Q: What does DD-PBE0 on HSE06 geometries give for Rh at an interstitial site in β-Si3N4 (P63/m) (charge +2, spin 1/2, about Ci symmetry, nucleus: Si with 4 N at 1.70 to 1.78 Å, 2.84 Å from the atom with the most spin, mean of 2 alike) (remark: the isotropic part lacks core polarization)?
A: The isotropic ²⁹Si hyperfine coupling a is 2.95 MHz and the axial ²⁹Si hyperfine coupling b (A∥ = a + 2b) is -0.56 MHz.

Q: What does PBEsol on HSE06 geometries give for a B substitutional on C adjacent to a B substitutional on C in zinc-blende SiC (3C polytype, charge -1, spin 1/2, about C2v symmetry, nucleus: Si with 3 C at 1.89 to 1.91 Å and 1 B at 1.96 Å, 1.96 Å from the atom with the most spin, mean of 2 alike) (remark: the isotropic part lacks core polarization)?
A: The isotropic ²⁹Si hyperfine coupling a is -51.9 MHz and the axial ²⁹Si hyperfine coupling b (A∥ = a + 2b) is -10.6 MHz.

Task: estimate the PBEsol on HSE06 geometries result for interstitial Re in diamond cubic Si (Fd-3m) (charge 0, spin 1/2, about D2 symmetry, nucleus: Si with 4 Si at 2.35 to 2.36 Å, 4.5 Å from the atom with the most spin, mean of 4 alike, the higher in axial coupling's size of 2 such) (remark: not a gapped ground state in this method; the isotropic part lacks core polarization).
Answer: isotropic ²⁹Si hyperfine coupling a -17.1 MHz and axial ²⁹Si hyperfine coupling b (A∥ = a + 2b) -0.36 MHz

Q: What does r2SCAN on HSE06 geometries give for Cd on Si's site in α-quartz SiO2 (P3221) (charge -1, spin 1/2, about C1 symmetry, nucleus: Si with 4 O at 1.57 to 1.64 Å, 4.13 Å from the atom with the most spin) (remark: the isotropic part lacks core polarization)?
A: The isotropic ²⁹Si hyperfine coupling a is 5.27 MHz and the axial ²⁹Si hyperfine coupling b (A∥ = a + 2b) is -0.42 MHz.